HISS run on C4H10 (P21/c), at 1 GPa finished: calculated bandgap energy = 9.5 eV